Computed values

Zr₂Si (I4/mcm), (111) face by r²SCAN → surface formation energy 2.20 J m⁻²
K₂BeS₂ (Ibam) by r2SCAN+rVV10 → D_calc 2.18 g cm⁻³, formation energy with respect to competing phases -46 meV atom⁻¹, atomization energy per atom 3.73 eV/atom
half-Heusler ZrCoBi by r2SCAN+rVV10 → D_calc 10.18 g cm⁻³, formation energy with respect to competing phases -91 meV atom⁻¹, atomization energy per atom 4.91 eV/atom
Ca₈As₅Br (I4̄), (100) face by r²SCAN → surface formation energy 0.67 J m⁻²
MnTaOF5·4H2O (P21) by derived from the RPA on the spins' coupling (on r2SCAN+U's orbitals) (remark: too small to rank the orders) → EFM − E_AFM for the lowest antiparallel configuration (RPA) 0.4 meV per magnetic atom
AgPdO₂ (P2/m) by r2SCAN+rVV10 → mean atomic volume 12.9 Å^3/atom
AlCrF6 (Fm-3m) by HSE → theoretical smallest direct band-gap energy Eg,dir 5.29 eV
Ni6(P3O10)(P2O7)2 (P21/m) by r2SCAN+U → modulus of rigidity (G) 55 GPa, modulus of elasticity 139 GPa
hexagonal GeSb4Te7 (P-3m1) by vdW-DF-cx → D_calc 6.53 g cm⁻³, formation energy with respect to competing phases -1 meV atom⁻¹; vs experiment: density = 6.503 g/cm³ (trigonal, calculated from lattice parameters)
Rb₂Cu₂Cl₅ (Ima2) by HSE → D_calc 3.13 g cm⁻³, formation energy with respect to competing phases 26 meV atom⁻¹
K₂SbF₅ (Cmcm) by HSE → theoretical smallest direct band-gap energy Eg,dir 6.23 eV
NaSr₂Ta₃O₉ (P3̄m1) by r²SCAN → mean atomic volume 12.8 Å^3/atom